First-principles data

Calculations on solid Hf(C6H10NO)2(NEt2)2 (C6H10NO has SMILES CN=C(C)C=C(C)[O-]) (hypothetical molecular crystal, C2/c, primitive cell containing 2 f.u., structure prototype: the Zr analog) with rev-vdW-DF2 yield a lowest optical phonon wavenumber at Γ of 20 cm-1.
With rev-vdW-DF2, we obtain for solid In(tBu)3 (4 formula units per primitive cell of the P21/c molecular crystal) a lowest optical phonon wavenumber at Γ of 28 cm-1.